optB88-vdW//rev-vdW-DF2 gives the Ni(111)-mediated dissociation Si(CH3)(OC(CH3)(CHC(CH3)(O)))_ad → SiOC(CH3)(CHC(CH3)(O))_ad + CH3_ad (remark: the same calculation in rev-vdW-DF2 missed its lab check) an activation barrier from the adsorbed reactant of 1.43 eV.

rev-vdW-DF2 gives the reaction CCH2CH2CH(O)CHC* → CCH2CHCH(O)CHC* + H* on Ru(0001) (remark: this method missed its lab check) an activation barrier from the adsorbed reactant of 1.08 eV.

optB88-vdW//rev-vdW-DF2 predicts that the reaction CO* → C* + O* on Mo/Si-terminated tetragonal MoSi2(110) (remark: the same calculation in rev-vdW-DF2 missed its lab check; a much lower path may exist) has an activation barrier from the adsorbed reactant of 1.68 eV and an energy of the transition state relative to the gas-phase reactant of -0.31 eV.

rev-vdW-DF2 predicts that the dissociation of adsorbed SiHCl3 into adsorbed SiCl3 and H on Mo(321) (remark: this method missed its lab check; the path may rise further; it probably has a faster way to split; only an estimate, as no saddle converged; further bonds break past the saddle) has an activation barrier from the adsorbed reactant of 0.16 eV and an energy of the transition state relative to the gas-phase reactant of -0.72 eV.